DFT results

Compound  Space group  Method  Formation energy [eV atom⁻¹]
TaTi$_{2}$ZrN$_{4}$  R3m  r²SCAN  -1.69